F7 Kr2 Sc1 (P4mm, #99) / r2SCAN / ρ_calc: 3.29 g/cm^3 / energy above the convex hull of competing phases: 74 meV atom⁻¹ / energy of cohesion: 2.69 eV/atom
rock-salt ZnS (Fm-3m), no spin / r2SCAN+rVV10 / ρ_calc: 5.05 g/cm^3 / energy of cohesion: 3.07 eV/atom; vs observed: ZnS (phase not stated): density 4.08 g/cm³; ZnS (zinc blende, F-43m): cohesive energy 609 kJ/mol, or 3.16 eV per atom
Fe3 Mn1 O8 Zn4 (P1, #1) / r2SCAN+U / ρ_calc: 5.18 g/cm^3 / energy above the convex hull of competing phases: 53 meV atom⁻¹
Ru3 Sb1 V2 (P3̄m1, #164) / PBEsol / ρ_calc: 10.27 g/cm^3 / energy above the convex hull of competing phases: 128 meV atom⁻¹ / density of states at the Fermi level: 1.35 per eV per atom
Ca1 O3 Sc2 (P3̄m1, #164) / r2SCAN / ρ_calc: 4.19 g/cm^3 / energy above the convex hull of competing phases: 94 meV atom⁻¹ / energy of cohesion: 6.25 eV/atom / density of states at the Fermi level: 0.29 per eV per atom
cobalt monosilicide (CoSi) (P2₁/c, #14), non-spin-polarized / r2SCAN / ρ_calc: 6.86 g/cm^3 / energy of cohesion: 5.15 eV/atom / density of states at the Fermi level: 0.205 per eV per atom; vs observed: CoSi (cubic, P213): density 6.65 g/cm³
Sr3ZrSe5 (Pmma) / r2SCAN / ρ_calc: 4.33 g/cm^3 / energy above the convex hull of competing phases: 41 meV atom⁻¹ / energy of cohesion: 4.70 eV/atom
Ir1 Ni3 O5 (Pca2₁, #29) / r2SCAN+U / ρ_calc: 8.47 g/cm^3 / energy above the convex hull of competing phases: 81 meV atom⁻¹ / density of states at the Fermi level: 0.20 per eV per atom
C1 V1 Zn1 (P1̄, #2) / r2SCAN / ρ_calc: 5.99 g/cm^3 / energy above the convex hull of competing phases: 82 meV atom⁻¹ / energy of cohesion: 4.91 eV/atom / density of states at the Fermi level: 0.36 per eV per atom
Hg1 Na1 Ti1 (Pbcm, #57) / r2SCAN / ρ_calc: 6.69 g/cm^3 / energy above the convex hull of competing phases: 50 meV atom⁻¹ / energy of cohesion: 2.22 eV/atom / density of states at the Fermi level: 0.57 per eV per atom
Al2 Co1 Se4 (P4̄2c, #112) / r2SCAN+rVV10 / ρ_calc: 4.37 g/cm^3 / energy above the convex hull of competing phases: 4 meV atom⁻¹ / energy of cohesion: 4.12 eV/atom
Ga2 Ir1 O5 (C2/c, #15) / r2SCAN / ρ_calc: 8.56 g/cm^3 / energy above the convex hull of competing phases: 38 meV atom⁻¹ / energy of cohesion: 5.00 eV/atom / density of states at the Fermi level: 0.21 per eV per atom
H6 Sr1 Ti2 (Pnma, #62) / r2SCAN / ρ_calc: 3.66 g/cm^3 / energy above the convex hull of competing phases: 69 meV atom⁻¹ / energy of cohesion: 3.31 eV/atom / density of states at the Fermi level: 0.09 per eV per atom
FeCuSn (F-43m) / r2SCAN / ρ_calc: 7.64 g/cm^3 / energy of cohesion: 3.68 eV/atom / density of states at the Fermi level: 0.562 per eV per atom
Ba1 Ge1 O2 (P1, #1) / r2SCAN / ρ_calc: 5.45 g/cm^3 / energy above the convex hull of competing phases: 78 meV atom⁻¹ / energy of cohesion: 5.20 eV/atom
Ir1 La1 O5 Y1 (C2/m, #12) / r2SCAN / ρ_calc: 7.13 g/cm^3 / energy above the convex hull of competing phases: 101 meV atom⁻¹ / energy of cohesion: 6.32 eV/atom